Calculated properties

Hf4O12ScTa (space group P21212, orthorhombic); hybrid DFT (HSE06); net magnetic moment μ 0.00 μ_B/atom